According to r2SCAN+rVV10 on rev-vdW-DF2 geometries, an ordered monolayer of the phosphonic acid C6H7O3P (R-PO(OH)2 → RPO3* + H2, R = phenyl) on unmodified copper (100) (3.94 molecules per square nanometre, with 2 in the computational cell) (remark: not checked against measurements) has an average reaction energy per adsorbate (uncoated surface and gas as reference, negative = favourable) of -2.03 eV and a Φ_bare of 4.66 eV.

At the rev-vdW-DF2 level, an ordered monolayer of the carboxylic acid C12H24O2 (R-COOH → RCOO* + H*, R = undecyl, H* on a surface anion) on clean (-111) surface of monoclinic HfO2 (2.29 molecules per square nanometre, with 1 in the computational cell) (remark: not checked against measurements) shows an average reaction energy per adsorbate (uncoated surface and gas as reference, negative = favourable) of -3.29 eV and an area-normalized reaction energy with respect to the uncoated substrate and the vapor (negative values favorable) of -7.5 eV/nm².

According to rev-vdW-DF2, an ordered monolayer of the phosphonic acid C12H11O3P (R-PO(OH)2 → RPO3H* + ½ H2, R = biphenyl-4-yl) on unmodified ruthenium (0001) (3.97 molecules per square nanometre, with 2 in the computational cell) (remark: not checked against measurements) has an average reaction energy per adsorbate (uncoated surface and gas as reference, negative = favourable) of -2.67 eV, an area-normalized reaction energy with respect to the uncoated substrate and the vapor (negative values favorable) of -10.6 eV/nm² and a Φ_bare of 5.36 eV.

According to r2SCAN+rVV10 on rev-vdW-DF2 geometries, an ordered monolayer of the amine C10H6F17N (R-NH2 → RNH2*, R = 1H,1H,2H,2H-perfluorodecyl) on unmodified molybdenum (110) (2.38 molecules per square nanometre, with 1 in the computational cell) (remark: not checked against measurements) has an average reaction energy per adsorbate (uncoated surface and gas as reference, negative = favourable) of -2.15 eV and a Φ_bare of 4.76 eV.